First-principles data

Li2SiO3 (space group Cmc21)
functional: HSE06
computed bandgap: 7.23 eV